Calculated properties

Within r²SCAN+rVV10, a neutral Sn monovacancy (3-fold site) in Sn<sub>2</sub>OF<sub>2</sub> [C2/m, #12] (simulation box of 30 atoms) is found to have a calculated largest E<sub>g</sub> near the Fermi energy of 1.457 eV and a calculated highest occupied to lowest unoccupied eigenvalue gap of 1.457 eV. Cu replacing Ge in spinel Mg<sub>2</sub>GeO<sub>4</sub> (12.5% Cu-doped) was studied in PBEsol+U, where its total magnetic moment per cell equals 2.998 μB and its largest single-site spin moment (m<sub>max</sub>) equals 0.980 μB.